First-principles data

Within HSE06, B1 Ga1 Ti1 in P-6m2, #187 (remark: without LO-TO splitting) is found to have a highest zone-center phonon frequency of 646 cm-1. Within r²SCAN+D3(BJ), As2 Bi1 Sb1 in R3m, #160 (uniaxially strained by -1% along [1-100]) (remark: without LO-TO splitting) is found to have a highest zone-center phonon frequency of 221 cm-1.